* SnLi4O4 in I4/m, #87: PET-OMAD-S (machine-learned potential) (remark: without LO-TO splitting) ω_max(Γ) 619 cm^-1
* Zr2HfSiO8 in I-4, #82: MACE-MPA-0 (machine-learned potential) (remark: without LO-TO splitting) ω_max(Γ) 773 cm^-1